Calculated properties

Within PBE, the (11-20) surface of AgCuI2 (space group P3m1) (8.6 Å film) is found to have an ionization energy of 5.01 eV.